Crystal; Method; Remark; Result
single In atom on S-deficient freestanding monolayer 1T-PtS2, one S atom removed from the top surface; HSE06+rVV10 on r2SCAN+rVV10 geometries; the same calculation in r2SCAN+rVV10 missed its lab check; "binding energy (at its deepest site, against the free atom, positive if bound) 2.98 eV; energy relative to the free atom (at the transition state for passing through) -0.71 eV; energy relative to an adatom on the pristine sheet (at its deepest site) -1.02 eV; energy relative to an adatom on the pristine sheet (at the transition state for passing through) 1.26 eV"
Pt (single atom) / free-standing pristine 1L 1T-SnS2; HSE06+rVV10 on r2SCAN+rVV10 geometries; the same calculation in r2SCAN+rVV10 missed its lab check; "binding energy (at its deepest site, against the free atom, positive if bound) 4.65 eV; energy relative to the free atom (at the transition state for passing through) -2.42 eV"
individual Ru atom on free-standing graphene with a pore-6 defect (six atoms of one ring removed) and 6 N substitutionals on the rim sites; r2SCAN+rVV10; this method missed its lab check; "binding energy (at its deepest site, against the free atom, positive if bound) 4.69 eV; energy relative to bulk Ru (at its deepest site) 1.98 eV; energy relative to an adatom on the pristine sheet (at its deepest site) -3.25 eV"
one Sc atom on free-standing graphene with a trivacancy; RPBE on r2SCAN+rVV10 geometries; the same calculation in r2SCAN+rVV10 missed its lab check; "binding energy (at its deepest site, against the free atom, positive if bound) 5.99 eV; energy relative to the free atom (at the transition state for passing through) -5.82 eV; energy relative to an adatom on the pristine sheet (at its deepest site) -5.13 eV; energy relative to an adatom on the pristine sheet (at the transition state for passing through) -4.96 eV"
one Au atom on suspended single-layer 1H-MoTe2 with two vertically aligned Te vacancies, one per face; rev-vdW-DF2 on r2SCAN+rVV10 geometries; the same calculation in r2SCAN+rVV10 missed its lab check; "binding energy (at its deepest site, against the free atom, positive if bound) 2.80 eV; energy relative to the free atom (at the transition state for passing through) -2.08 eV; energy relative to an adatom on the pristine sheet (at its deepest site) -1.53 eV; energy relative to an adatom on the pristine sheet (at the transition state for passing through) -0.81 eV"
one Ti atom on suspended single-layer 1H-WSe2 with two vertically aligned Se vacancies, one per face; HSE06+rVV10 on r2SCAN+rVV10 geometries; the same calculation in r2SCAN+rVV10 missed its lab check; "binding energy (at its deepest site, against the free atom, positive if bound) 4.32 eV; energy relative to the free atom (at the transition state for passing through) -2.05 eV; energy relative to an adatom on the pristine sheet (at its deepest site) -2.96 eV; energy relative to an adatom on the pristine sheet (at the transition state for passing through) -0.69 eV"
one Cs atom on free-standing graphene with a six-atom hole (one ring); HSE06+rVV10 on r2SCAN+rVV10 geometries; the same calculation in r2SCAN+rVV10 missed its lab check; "binding energy (at its deepest site, against the free atom, positive if bound) 3.12 eV; energy relative to the free atom (at the transition state for passing through) -2.68 eV; energy relative to an adatom on the pristine sheet (at its deepest site) -1.46 eV; energy relative to an adatom on the pristine sheet (at the transition state for passing through) -1.03 eV"
single Pt atom on freestanding 1H-MoTe2 monolayer with one Te vacancy in the top Te layer; r2SCAN+rVV10; this method missed its lab check; "binding energy (at its deepest site, against the free atom, positive if bound) 6.30 eV; energy relative to the free atom (at the transition state for passing through) -3.03 eV; energy relative to bulk Pt (at its deepest site) -0.19 eV; energy relative to bulk Pt (at the transition state for passing through) 3.08 eV; energy relative to an adatom on the pristine sheet (at its deepest site) -2.67 eV; energy relative to an adatom on the pristine sheet (at the transition state for passing through) 0.60 eV"
one rhenium atom on an unsupported 1T-HfS2 monolayer with two sulfur vacancies, one on each side, at the closest possible distance; RPBE on r2SCAN+rVV10 geometries; "the same calculation in r2SCAN+rVV10 missed its lab check; a second code binds it more weakly"; "binding energy (at its deepest site, against the free atom, positive if bound) 4.67 eV; energy relative to the free atom (at the transition state for passing through) -3.44 eV"
one Hf atom on free-standing monolayer h-BN with a single B vacancy; r2SCAN+rVV10; this method missed its lab check; "binding energy (at its deepest site, against the free atom, positive if bound) 12.72 eV; energy relative to the free atom (at the transition state for passing through) -10.54 eV; energy relative to bulk Hf (at its deepest site) -6.04 eV; energy relative to bulk Hf (at the transition state for passing through) -3.86 eV; energy relative to an adatom on the pristine sheet (at its deepest site) -11.86 eV; energy relative to an adatom on the pristine sheet (at the transition state for passing through) -9.68 eV"
Fe adatom on freestanding h-BN monolayer with one B vacancy and 3 O substituents on its rim; rev-vdW-DF2 on r2SCAN+rVV10 geometries; the same calculation in r2SCAN+rVV10 missed its lab check; "binding energy (at its deepest site, against the free atom, positive if bound) 0.54 eV; energy relative to the free atom (at the transition state for passing through) 1.08 eV; energy relative to an adatom on the pristine sheet (at its deepest site) -0.25 eV; energy relative to an adatom on the pristine sheet (at the transition state for passing through) 1.37 eV"
lone molybdenum adatom on suspended monolayer 1H-WS2 with one W and three of its coordinating S atoms missing, cut from the upper surface; HSE06+rVV10 on r2SCAN+rVV10 geometries; the same calculation in r2SCAN+rVV10 missed its lab check; "binding energy (at its deepest site, against the free atom, positive if bound) 7.42 eV; energy relative to an adatom on the pristine sheet (at its deepest site) -6.62 eV"